Calculations on Si on C's site near the interface of nitrided SiO2 on the polar faces of 4H-SiC (0.4 Å into the 4H-SiC from interface 2, the C face, (000-1), of 4H-SiC against nitrided SiO2, at a site bonded to 1 O + 3 Si) with HSE (remark: one site in one model; this method missed its lab check) yield a fixed-geometry +1 → 0 level above the valence-band edge of 4H-SiC of 0.61 eV, a Franck-Condon relaxation energy in charge state 0 after the vertical transition from +1 of 0.49 eV, a fixed-geometry 0 → +1 level above the valence-band edge of 4H-SiC of -0.05 eV, a Franck-Condon relaxation energy in charge state +1 after the vertical transition from 0 of 0.17 eV and a 1D configuration coordinate offset ΔQ, charge states +1/0 of 1.0 amu^½ Å.